Simulation summary

W2Ru (space group P-3m1, trigonal) | RPA@PBEsol (remark: doubtful: it includes the strain energy of another functional's geometry) | ΔEf 0.2 eV/atom